Calculated properties

According to r²SCAN+rVV10, C₇H₈ClNO₂ [P2₁/c] has a nearest neighbours (H–O) of 1.01 Å, a nearest neighbours (H–N) of 1.04 Å, a nearest neighbours (C–H) of 1.08 Å, a nearest neighbours (C–O) of 1.23 Å, a nearest neighbours (C–C) of 1.38 Å and a nearest neighbours (H–Cl) of 2.01 Å.

At the r2SCAN level, Hf₂Ni₃CuIn₂ [P3m1] shows a nearest neighbours (Ni–Cu) of 2.48 Å, a nearest neighbours (Ni–In) of 2.55 Å, a nearest neighbours (Ni–Ni) of 2.55 Å and a nearest neighbours (Hf–Ni) of 2.66 Å.

At the r²SCAN+U level, KCuVCl5 [C2/c] shows a nearest neighbours (Cu–Cl) of 2.29 Å, a nearest neighbours (V–Cl) of 2.39 Å and a nearest neighbours (K–Cl) of 3.06 Å.

According to r2SCAN, Hf3TiN [C2/m] has a nearest neighbours (Ti–N) of 2.05 Å and a nearest neighbours (Hf–N) of 2.18 Å.

At the r2SCAN level, Zr₃Ru₅B₂ [P4/mbm] shows a nearest neighbours (Ru–B) of 2.21 Å, a nearest neighbours (Zr–Ru) of 2.71 Å and a nearest neighbours (Zr–B) of 2.73 Å.

According to r2SCAN, Cs₄PbNp₃O₁₂ [Im-3m] has a nearest neighbours (Np–O) of 1.91 Å, a nearest neighbours (Pb–O) of 2.53 Å and a nearest neighbours (Cs–O) of 3.13 Å.

According to r2SCAN, V₁₃Al₃ [Amm2] has a nearest neighbours (V–V) of 2.53 Å and a nearest neighbours (V–Al) of 2.61 Å.

At the r2SCAN level, Pt₅Cu₂Si [Pbam] shows a nearest neighbours (Pt–Si) of 2.43 Å and a nearest neighbours (Pt–Cu) of 2.60 Å.

At the r2SCAN level, Zr₅Ru [P4/mmm] shows a nearest neighbours (Zr–Ru) of 2.82 Å and a nearest neighbours (Zr–Zr) of 3.15 Å.

According to r2SCAN, NiSi₃P₂ [P1] has a nearest neighbours (Si–P) of 2.24 Å and a nearest neighbours (Ni–Si) of 2.25 Å.

According to r²SCAN+rVV10, C14H15FN2O2S [P-1] has a nearest neighbours (C–S) of 1.69 Å.

According to r2SCAN, YZrGa [P4/nmm] has a nearest neighbours (Zr–Ga) of 2.95 Å and a nearest neighbours (Y–Ga) of 3.09 Å.

At the r²SCAN+U level, CsPuF₄ [Pnma] shows a nearest neighbours (Pu–F) of 2.28 Å and a nearest neighbours (Cs–F) of 2.84 Å.

According to r2SCAN, Ga₂Sn₂S₅ [Pna2₁] has a nearest neighbours (Ga–S) of 2.25 Å and a nearest neighbours (Sn–S) of 2.63 Å.

According to r2SCAN, Zr₇Co₂Pd₂ [Imm2] has a nearest neighbours (Zr–Co) of 2.52 Å and a nearest neighbours (Zr–Pd) of 2.77 Å.

According to r²SCAN+rVV10, K₂Ce₂S₅ [Cmce] has a nearest neighbours (Ce–S) of 2.70 Å and a nearest neighbours (K–S) of 3.13 Å.

According to r²SCAN+rVV10, C₁₀H₂₆Cl₂MgN₆O₈ [P-1] has a nearest neighbours (H–O) of 0.97 Å, a nearest neighbours (N–H) of 1.01 Å, a nearest neighbours (H–C) of 1.08 Å, a nearest neighbours (C–O) of 1.25 Å, a nearest neighbours (N–C) of 1.34 Å and a nearest neighbours (Mg–O) of 2.03 Å.

According to r2SCAN, Ba₆Pt₃Bi [P2₁/m] has a nearest neighbours (Ba–Pt) of 3.08 Å and a nearest neighbours (Ba–Bi) of 3.58 Å.

According to r2SCAN, KLiY2O4 [Cmcm] has a nearest neighbours (Li–O) of 1.90 Å, a nearest neighbours (Y–O) of 2.25 Å and a nearest neighbours (K–O) of 2.81 Å.

According to r²SCAN+rVV10, Y₁₀NiSb₅ [Pmc2₁] has a nearest neighbours (Y–Ni) of 2.68 Å and a nearest neighbours (Y–Sb) of 3.00 Å.

At the r2SCAN level, ScNiRh [Imma] shows a nearest neighbours (Ni–Ni) of 2.40 Å, a nearest neighbours (Ni–Rh) of 2.50 Å and a nearest neighbours (Sc–Rh) of 2.86 Å.

According to r2SCAN, Zn₃AsP [P2₁/m] has a nearest neighbours (Zn–P) of 2.30 Å and a nearest neighbours (Zn–As) of 2.54 Å.

At the r²SCAN+rVV10 level, Ag₂TiV₂Te₆ [C2/m] shows a nearest neighbours (V–Te) of 2.71 Å, a nearest neighbours (Ti–Te) of 2.76 Å and a nearest neighbours (Ag–Te) of 2.92 Å.

According to r²SCAN+rVV10, BaCuTe₂ [P4/nmm] has a nearest neighbours (Cu–Te) of 2.54 Å and a nearest neighbours (Ba–Te) of 3.50 Å.

At the r2SCAN level, Ba₂Pt₃AuGe₄ [P-4m2] shows a nearest neighbours (Pt–Ge) of 2.57 Å, a nearest neighbours (Au–Ge) of 2.63 Å and a nearest neighbours (Ba–Ge) of 3.39 Å.

At the r2SCAN level, Y4NiTe [Pnma] shows a nearest neighbours (Y–Ni) of 2.81 Å and a nearest neighbours (Y–Te) of 3.17 Å.

At the r2SCAN level, SrIrGa₅ [P4/mmm] shows a nearest neighbours (Ir–Ga) of 2.57 Å, a nearest neighbours (Ga–Ga) of 2.64 Å and a nearest neighbours (Sr–Ga) of 3.11 Å.

According to r2SCAN, LaIrZn3 [Cmcm] has a nearest neighbours (Ir–Zn) of 2.52 Å, a nearest neighbours (Zn–Zn) of 2.56 Å and a nearest neighbours (La–Ir) of 3.00 Å.

At the r²SCAN+rVV10 level, C₁₂H₁₉Cl₃N₂O [P1] shows a nearest neighbours (H–Cl) of 2.08 Å.

At the r²SCAN+rVV10 level, La₆SnBi₂Te₃ [C2/m] shows a nearest neighbours (La–Sn) of 3.20 Å, a nearest neighbours (La–Bi) of 3.26 Å and a nearest neighbours (La–Te) of 3.28 Å.

At the r2SCAN level, Ni₅Cu₂Al [Pbam] shows a nearest neighbours (Ni–Cu) of 2.45 Å, a nearest neighbours (Ni–Al) of 2.47 Å and a nearest neighbours (Ni–Ni) of 2.47 Å.

At the r²SCAN+rVV10 level, LiCaI₃ [P2₁/m] shows a nearest neighbours (Li–I) of 2.72 Å and a nearest neighbours (Ca–I) of 3.10 Å.